* c-Si, V_Si, lowest formation energy configuration for each q: r2SCAN meta-GGA relaxation volume ΔV_rel of the +1 charge state, Fermi energy at the valence band edge -8.0 Å^3, relaxation volume (charge state +1, electron reservoir at the CBM) -10.8 Å^3, biaxial strain coefficient of the defect formation energy ((001) plane, tensile positive), lowest value over all orientations, charge state +1, Fermi energy at the valence-band edge 61 meV/%, maximum dE_f/dε over defect orientations for biaxial tensile strain in the (001) plane, q = +1, EF at the VBM 61 meV/%, strain derivative of the defect formation energy for uniaxial stress along [110] (tensile strain positive), charge state +1, EF at the VBM, minimum over defect orientations -5 meV/%, max. dE_f/dε over orientations (uniaxial stress ∥ [110], tensile ε > 0, q = +1, EF = E_VBM) 62 meV/%
* Co (P6₃/mmc), H–vacancy complex, FM state, H 5-fold coordinated to Co: RPBE (remark: rough, from a coarse k-mesh) V_rel -2.0 Å^3
* hafnon (HfSiO₄), Al_Si, lowest formation energy configuration for each q: r2SCAN meta-GGA (remark: not checked against measurements) relaxation volume ΔV_rel of the -1 charge state, Fermi energy at the valence band edge 5.1 Å^3, relaxation volume (charge state -1, electron reservoir at the CBM) 1.2 Å^3, strain derivative of the defect formation energy, dE_f/dε, for biaxial tension in the (001) plane, q = -1, EF at the VBM -38 meV/%, strain coefficient of the formation energy for uniaxial stress along [100], tension positive, charge state q = -1, EF = VBM -18 meV/%
* alpha-GaN, Nᵢ, lowest formation energy configuration for each q: HSE06 hybrid DFT (remark: not checked against measurements) relaxation volume of the defect with charge 0 12.0 Å^3, strain derivative of the formation energy in charge state 0 under tensile biaxial strain in the (001) plane -283 meV/%, lowest slope of formation energy vs. tensile strain among defect orientations, uniaxial stress along [100], charge 0 -128 meV/%, maximum ∂E_form/∂ε over orientations, uniaxial tension along [100] with lateral relaxation, charge state 0 -33 meV/%
* Nb₄N₃ (I4/mmm), niobium vacancy migration, diffusion of a constituent element: r2SCAN meta-GGA ground-state relaxation volume -3.6 Å^3, relaxation volume ΔV_rel at the transition state -2.7 Å^3
* alpha-Ti, Bᵢ, in the energetically most favorable arrangement on its migration route: r2SCAN meta-GGA (remark: the same calculation in PBEsol missed its lab check) V_rel 10.2 Å^3
* TaSi₂ (P6₂22), N substituting for Si in an off-center position: r2SCAN meta-GGA point-defect relaxation volume from a 243-site supercell calculation 2.5 Å^3, separation between the defect atom and its nearest Si neighbour 1.77 angstrom, off-center displacement of the N defect atom 1.27 angstrom, Q_Bader(N), defect atom -1.83 e
* CaSi₂ (R3̄m), Ca substituting for Si in an off-center position, 6c Si position, closest atom Si at 2.38 Å: r2SCAN meta-GGA (remark: a host atom left its site as it relaxed) point-defect relaxation volume from a 192-site supercell calculation 18.1 Å^3, separation between the defect atom and its nearest Si neighbour 2.66 angstrom, off-center displacement of the Ca defect atom 0.87 angstrom, Q_Bader(Ca), defect atom 1.14 e
* θ-Al₂O₃, Si_Al, lowest formation energy configuration for each q: r2SCAN meta-GGA (remark: not checked against measurements) relaxation volume ΔV_rel of the -1 charge state, Fermi energy at the valence band edge 4.2 Å^3, relaxation volume (charge state -1, electron reservoir at the CBM) -3.0 Å^3, strain derivative of the defect formation energy, dE_f/dε, for biaxial tension in the (001) plane, q = -1, EF at the VBM -12 meV/%, strain coefficient of the formation energy for uniaxial stress along [100], tension positive, charge state q = -1, EF = VBM -64 meV/%
* khatyrkite (CuAl₂), Hf_Al: GGA-PBEsol (remark: not checked against measurements) V_rel 4.6 Å^3, strain derivative of the formation energy under tensile biaxial strain in the (001) plane 10 meV/%, strain derivative of the defect formation energy under uniaxial tension along [100] 3 meV/%
* monoclinic HfO₂, Ta_Hf, lowest formation energy configuration for each q: DD-r2SCAN (remark: not checked against measurements) relaxation volume ΔV_rel of the +1 charge state, Fermi energy at the valence band edge -4.5 Å^3, relaxation volume (charge state +1, electron reservoir at the CBM) -3.2 Å^3, strain derivative of the defect formation energy, dE_f/dε, for biaxial tension in the (001) plane, q = +1, EF at the VBM 98 meV/%, strain coefficient of the formation energy for uniaxial stress along [100], tension positive, charge state q = +1, EF = VBM 65 meV/%
* InGaZnO₄ (P2/m), Agᵢ, no cation disorder, lowest-energy geometry found on the diffusion pathway: DD-r2SCAN (remark: a rival form or path lies close; not checked against measurements) relaxation volume ΔV_rel of the +1 charge state, Fermi energy at the valence band edge 22.3 Å^3, relaxation volume (charge state +1, electron reservoir at the CBM) 25.9 Å^3
* wurtzite AlN (P63mc), interstitial Mo, in the lowest form on its migration path: r2SCAN meta-GGA (remark: not checked against measurements) relaxation volume ΔV_rel of the +2 charge state, Fermi energy at the valence band edge 16.0 Å^3, relaxation volume (charge state +2, electron reservoir at the CBM) 29.5 Å^3
* Au (Fm3̄m), Fᵢ, in the energetically most favorable arrangement on its migration route: GGA-PBEsol (remark: this method missed its lab check) V_rel 17.8 Å^3
* anatase (TiO₂), V_Ti, lowest formation energy configuration for each q: r2SCAN meta-GGA (remark: not checked against measurements) relaxation volume ΔV_rel of the -4 charge state, Fermi energy at the valence band edge 2.4 Å^3, relaxation volume (charge state -4, electron reservoir at the CBM) 4.6 Å^3, strain derivative of the defect formation energy, dE_f/dε, for biaxial tension in the (001) plane, q = -4, EF at the VBM -377 meV/%, strain coefficient of the formation energy for uniaxial stress along [100], tension positive, charge state q = -4, EF = VBM -153 meV/%
* Al (Fm-3m), P on Al's site at the coherent twin boundary on (111): r2SCAN (VASP) defect relaxation volume away from the fault, in the bulk-like region -2.0 Å^3
* B2 RuAl (Pm3̄m), Fe_Al: RPBE (remark: not checked against measurements) V_rel -1.3 Å^3, local moment of the impurity atom 2.5 Bohr magnetons, ΔM_tot (defective minus pristine cell) 2.9 Bohr magnetons, strain derivative of the formation energy under tensile biaxial strain in the (001) plane 17 meV/%, strain derivative of the defect formation energy under uniaxial tension along [100] 6 meV/%
* 3C-SiC (F-43m), B on C's site next to N on C's site, in its lowest form at each charge: DD-r2SCAN (remark: not checked against measurements) relaxation volume ΔV_rel of the +1 charge state, Fermi energy at the valence band edge 1.9 Å^3, relaxation volume (charge state +1, electron reservoir at the CBM) 1.6 Å^3, biaxial strain coefficient of the defect formation energy ((001) plane, tensile positive), lowest value over all orientations, charge state +1, Fermi energy at the valence-band edge -64 meV/%, maximum dE_f/dε over defect orientations for biaxial tensile strain in the (001) plane, q = +1, EF at the VBM 14 meV/%, strain derivative of the defect formation energy for uniaxial stress along [110] (tensile strain positive), charge state +1, EF at the VBM, minimum over defect orientations -35 meV/%, max. dE_f/dε over orientations (uniaxial stress ∥ [110], tensile ε > 0, q = +1, EF = E_VBM) 50 meV/%
* Al₃Sc (Pm3̄m), gallium on a scandium site at an antiphase domain boundary lying on (111), R = 1/2[11̄0]: r2SCAN (VASP) defect relaxation volume away from the fault, in the bulk-like region 0.7 Å^3
* wurtzite ZnO, Mo_Zn, lowest formation energy configuration for each q: DD-r2SCAN (remark: not checked against measurements) relaxation volume ΔV_rel of the +2 charge state, Fermi energy at the valence band edge 11.2 Å^3, relaxation volume (charge state +2, electron reservoir at the CBM) 16.1 Å^3, strain derivative of the defect formation energy, dE_f/dε, for biaxial tension in the (001) plane, q = +2, EF at the VBM -204 meV/%, strain coefficient of the formation energy for uniaxial stress along [100], tension positive, charge state q = +2, EF = VBM -56 meV/%
* Mo₅Si₃ (I4/mcm), N substituting for Si in an off-center position, Si (4a) site: r2SCAN meta-GGA (remark: another form has nearly the same energy) point-defect relaxation volume from a 192-site supercell calculation -2.0 Å^3, separation between the defect atom and its nearest Si neighbour 1.75 angstrom, off-center displacement of the N defect atom 0.89 angstrom, Q_Bader(N), defect atom -1.80 e
* TiSi₂ (Cmcm), P substituting for Ti in an off-center position: r2SCAN meta-GGA point-defect relaxation volume from a 216-site supercell calculation 8.2 Å^3, separation between the defect atom and its nearest Si neighbour 2.31 angstrom, off-center displacement of the P defect atom 0.71 angstrom, Q_Bader(P), defect atom -1.53 e
* zircon-type ZrSiO₄, La_Zr, lowest formation energy configuration for each q: HSEsol (remark: not checked against measurements) relaxation volume of the defect with charge 0 17.5 Å^3
* monoclinic ZrO₂, Si_Zr, lowest formation energy configuration for each q: HSE06 hybrid DFT (remark: not checked against measurements) relaxation volume ΔV_rel of the +1 charge state, Fermi energy at the valence band edge 5.8 Å^3, relaxation volume (charge state +1, electron reservoir at the CBM) 5.2 Å^3